Q: What does PBE give for Ca2HfRuO6 in C2/m, No. 12?
A: The Ca-site bond length averaged over the 12 nearest neighbours is 2.820 Å.